PBEsol gives Sr<sub>3</sub>PbSe<sub>4</sub> (Pm-3m) (remark: doubtful) an alloy formation enthalpy from the Fm-3m parent compounds SrSe and PbSe of 1.191 meV atom⁻¹.